Computed values

| compound | space group | case | method | remark | result |
|---|---|---|---|---|---|
| SnSiO4 | C2 | -1.2% biaxial strain in the (010) plane | DFT-PBE | - | electron effective mass m* 0.64 m_e |
| CdHgZnS₃ | P3m1 | - | DFT-PBEsol | without LO-TO splitting | highest phonon wavenumber at q = 0 (without LO–TO splitting) 322 cm-1 |